## baddeleyite (zirconia), substitutional rhenium on the zirconium site
r2SCAN with HSE06 band edges results
remark: spin-orbit coupling matters here, and is left out; less sure for a partly filled d or f shell; the host's gap may be too narrow
(+3/+2) triple donor level above the valence band: 1.49 eV
(+3/+2) triple donor level below the conduction band: 3.71 eV
(+2/+1) double donor level above the valence band: 2.00 eV
(+2/+1) double donor level below the conduction band: 3.20 eV
(+1/0) donor level above the valence band: 3.05 eV
(+1/0) donor level below the conduction band: 2.16 eV

## amorphous phase of In-Ga-Zn-O with 1:1:2 cation stoichiometry, O atom (bonded to 2 Ga and 1 Zn at 1.82 to 1.91 Å), quenched, defect-free, sample ID 1
r2SCAN with semicore states results
remark: such values missed their lab check; a learned potential made the glass
NQCC C_Q for ¹⁷O: 5.99 MHz

## (11-20)-plane 180° domain wall of wz-SiC, armchair inversion domain boundary, +4% biaxial strain perpendicular to the c axis
LDA on r2SCAN+rVV10 geometries results
remark: not checked against measurements
domain wall formation energy per unit area: 449.6 mJ/m²
barrier to domain-wall propagation by one step, whole wall moving together: 471.2 mJ/m²

## hydroxylated monoclinic HfO2(-111) surface (2.3 terminal OH/nm², 2.3 bridging OH/nm²), Hf atom (in C9H17HfN2; bonded to 2 N and 5 C, and to 2 O of the surface) of the adsorbed product of the step O-H* + HfCp(NMe2)3 → O-Hf(C5H5)(NMe2)2* + HNMe2, surface concentration Γ = 0.76 nm⁻²
r2SCAN ΔSCF on r2SCAN+rVV10 geometries results
remark: its lab check passed, but had no case like this; the product may have lower forms; less sure for a transition metal in a compound
binding energy offset of the hafnium 4f7/2 photoemission peak from the substrate's own peak: -0.27 eV
Hf 4f7/2 CLS in the initial-state approximation, relative to the substrate peak: -0.11 eV
Hf 4f7/2 XPS shift due to final-state effects, measured from the substrate's own peak: -0.16 eV

## cubic niobium (No. 229), suspended (110)-oriented film, 2.35 nm in thickness,, 10-layer slab at 300 K, current in the [1-1-1] direction, from site projections within atomic spheres
r2SCAN results
ballistic conductance projected onto layer 1 from the top, normalized to the total: 10.2 %
ballistic conductance projected onto layer 2 from the top, normalized to the total: 8.1 %
ballistic conductance projected onto layer 3 from the top, normalized to the total: 10.3 %
ballistic conductance projected onto layer 4 from the top, normalized to the total: 10.5 %
ballistic conductance projected onto layer 5 from the top, normalized to the total: 10.8 %

## monoclinic HfO2(001)/amorphous SiO2 stack, O vacancy (charge +1; spin moment 1 μB; 1.5 Å into the monoclinic HfO2 from the interface; nearest its centre are Hf at 2.2 Å, Hf at 2.2 Å and O at 2.4 Å) in a stack
PBEsol on HSE06 geometries results
remark: atoms' shifts narrowly missed their lab check; one small model of the interface
defect-induced ΔEB(Hf 4f) (initial state, one atom 2.2 Å from the defect center, lower of 2 distinct values there): 0.38 eV
defect-induced chemical shift of the hafnium 4f binding energy (initial state, one atom, higher-valued of 2 environments at 2.2 Å from the defect centre): 0.55 eV
initial-state contribution to the defect-induced O 1s binding-energy shift of an atom 2.4 Å from the defect's center: 0.60 eV
initial-state contribution to the defect-induced Hf 4f binding-energy shift of an atom 2.4 Å from the defect's center: 0.16 eV
mean initial-state O 1s core-level shift (CLS) in binding energy due to the defect for 2 atoms at 2.6 Å from its centre: 0.37 eV
defect-induced initial-state O 1s binding-energy shift averaged over 3 atoms 3.0 Å from the defect center (lower-valued of 2 site types at that distance): 0.28 eV

## homogeneous gas reaction in which Nb(CH3)3Cl2 and Si2H6 swap ligands to yield NbH(CH3)3Cl and SiH3SiH2Cl
transition-state theory with Eckart tunneling on PBE0-D3(BJ)//ωB97X-D3(BJ) results
remark: not checked against measurements
base-10 logarithm of the limiting high-pressure rate constant k∞ in cm³ molecule⁻¹ s⁻¹ at 100 °C: -27.5
base-10 logarithm of the limiting high-pressure rate constant k∞ in cm³ molecule⁻¹ s⁻¹ at 200 °C: -24.7
base-10 logarithm of the limiting high-pressure rate constant k∞ in cm³ molecule⁻¹ s⁻¹ at 300 °C: -22.9
base-10 logarithm of the limiting high-pressure rate constant k∞ in cm³ molecule⁻¹ s⁻¹ at 400 °C: -21.6

## substitutional tantalum at the Hf site in the 180° polarization domain wall lying on (010) in Pca2_1 HfO2, defect at (0, 0, 0) of the nonpolar prototype cell, charge state +1, one per 53 Å² of a wall that preserves the tetragonal pattern and polar-layer registry and moves with each O staying in its cation tetrahedron
LDA on r2SCAN+rVV10 geometries results
remark: not checked against measurements; uncorrected for its images' field, which can attract the wall
energy barrier for the domain wall to step through the defect in the easier direction: 0.380 eV
activation energy of the single wall step that crosses the defect, taken in the harder direction: 0.400 eV
overall DW propagation barrier across the defect site (easier direction): 0.380 eV
maximum cumulative energy rise as the domain wall passes the defect, harder direction: 0.400 eV